Calculated properties

Q: What does r2SCAN meta-GGA give for CsKLiInCl6 in P3m1?
A: The formation enthalpy is -1.93 eV/atom.

Task: estimate the HSE06 hybrid DFT result for Ba3PtO4 in I4/mmm.
Answer: formation enthalpy -2.17 eV/atom

Q: What does HSE06 hybrid DFT give for VH (vanadium monohydride) in Cccm (remark: doubtful: it includes the strain energy of another functional's geometry)?
A: The formation enthalpy is -0.32 eV/atom.

Q: What does PET-OMat-S (machine-learned potential) give for Hf2Nb2Cu in I4/mmm?
A: The formation enthalpy is -0.07 eV/atom.

Task: estimate the r²SCAN+SOC result for Ti3NbAl4 in C2 (remark: doubtful: it includes the strain energy of another functional's geometry).
Answer: formation enthalpy -0.36 eV/atom

Q: What does DFT (PBEsol) give for CsBC in P-6m2?
A: The formation enthalpy is 0.71 eV/atom.

Task: estimate the r2SCAN meta-GGA result for Ca2TiPtO6 in I4/m.
Answer: formation enthalpy -2.57 eV/atom

Task: estimate the r²SCAN+D3(BJ) result for KGaSe2 in I-42d.
Answer: formation enthalpy -1.10 eV/atom

Task: estimate the vdW-DF3-opt1 result for Ir4Bi4TeSe3 in R3 (remark: doubtful: it includes the strain energy of another functional's geometry).
Answer: formation enthalpy -0.22 eV/atom

Q: What does r2SCAN meta-GGA give for Mg4ZnS4Te in I-4?
A: The formation enthalpy is -1.37 eV/atom.

Task: estimate the r2SCAN meta-GGA result for MgZn3Se4 in P-43m.
Answer: formation enthalpy -0.99 eV/atom

Task: estimate the PET-OMat-S (machine-learned potential) result for Cs2ZnSnTe4 in I-42m.
Answer: formation enthalpy -0.67 eV/atom

Q: What does HSE06 hybrid DFT give for TiV3Rh2Pt2 in Fmmm?
A: The formation enthalpy is -0.66 eV/atom.

Q: What does DFT (PBEsol) give for WTaSi2C4 in P3m1?
A: The formation enthalpy is 0.11 eV/atom.

Q: What does HSE06 hybrid DFT give for Zr2Fe2Al in Immm?
A: The formation enthalpy is 0.20 eV/atom.

Q: What does vdW-DF3-opt1 give for Ag4SiGeSe2S4 in Cm (remark: doubtful: it includes the strain energy of another functional's geometry)?
A: The formation enthalpy is -0.29 eV/atom.